Simulation summary

[r2SCAN] orthorhombic YFeInGaN4 in Pmn2_1: site magnetic moment (max.) = 3.39 μ_B, saturation magnetisation μ_0M_s = 0.00 T
[HSE06] La2CuTiO6 in P2/c: site magnetic moment (max.) = 0.66 μ_B, saturation magnetisation μ_0M_s = 0.00 T, lowest energy among non-FM spin configurations, referenced to FM = -178 meV per magnetic atom
[r²SCAN+U+rVV10] orthorhombic BiV3O6 in Pna2_1: site magnetic moment (max.) = 1.50 μ_B, saturation magnetisation μ_0M_s = 0.00 T, lowest energy among non-FM spin configurations, referenced to FM = -10 meV per magnetic atom
[OFR2] hexagonal FeCo3 in P-6m2: site magnetic moment (max.) = 2.52 μ_B, saturation magnetisation μ_0M_s = 2.01 T, abs((N_↑ − N_↓)/(N_↑ + N_↓)) at E_F = 70 %, lowest energy among non-FM spin configurations, referenced to FM = 58 meV per magnetic atom
[r2SCAN] HfMoMn4 in F-43m: site magnetic moment (max.) = 3.11 μ_B, saturation magnetisation μ_0M_s = 0.00 T, abs((N_↑ − N_↓)/(N_↑ + N_↓)) at E_F = 0.00 %
[r²SCAN+rVV10] orthorhombic Cu2OF2 in Fddd: site magnetic moment (max.) = 0.67 μ_B, saturation magnetisation μ_0M_s = 0.00 T, lowest energy among non-FM spin configurations, referenced to FM = -21 meV per magnetic atom
[r²SCAN+rVV10] trigonal CuMgNiCoSe4 in P3m1: site magnetic moment (max.) = 2.18 μ_B, saturation magnetisation μ_0M_s = 0.19 T, abs((N_↑ − N_↓)/(N_↑ + N_↓)) at E_F = 40 %
[r2SCAN] monoclinic Ba3FeWN5 in P2_1: site magnetic moment (max.) = 3.11 μ_B, saturation magnetisation μ_0M_s = 0.00 T, lowest energy among non-FM spin configurations, referenced to FM = -546 meV per magnetic atom